Computed values

With vdW-DF2, we obtain for the magnesium zinc oxide Mg2Zn3O5 (space group R3m, #160) (4 GPa) an electron effective mass of 0.24 m_0.